Calculated properties

- clean (100)-oriented tungsten surface, one impact of a neutral 8 eV He atom, incident along the normal, on a line that passes 0.35 Å from W 1.5 Å below the top and 1.87 Å from W 3.1 Å below the top, slab at 0 K, depths below the host's highest atom, negative above it: r2SCAN molecular dynamics (remark: one trajectory, not a mean) slab kinetic energy at 0.7 fs 0.00 eV, slab kinetic energy at 4 fs 0.00 eV, slab kinetic energy at 7.5 fs 0.00 eV, slab kinetic energy at 11.1 fs 0.00 eV, slab kinetic energy at 15.2 fs 0.02 eV, slab kinetic energy at 20 fs 0.14 eV
- Si(100)-(2×1), with one Cl on each dimer atom, one impact of a neutral 50 eV Ar atom, incident along the normal, on a line that passes 0.51 Å from Cl 1.9 Å above the top and 0.27 Å from Si at the top, slab at 0 K, depths below the host's highest atom, negative above it: r2SCAN molecular dynamics (remark: one trajectory, not a mean) slab kinetic energy at 376 fs 12.72 eV
- bare Pt(111), one impact of a neutral 6.8 eV Xe atom, incident at 45° from the normal, on a line that passes 1.63 Å from Pt at the top and 1.95 Å from Pt at the top, slab at 0 K, depths below the host's highest atom, negative above it: r2SCAN molecular dynamics (remark: one trajectory, not a mean) slab kinetic energy at 132.3 fs 0.64 eV, slab kinetic energy at 189.7 fs 1.18 eV, slab kinetic energy at 244.4 fs 0.85 eV, slab kinetic energy at 298.7 fs 0.95 eV, slab kinetic energy at 353.4 fs 1.47 eV, slab kinetic energy at 394.4 fs 1.55 eV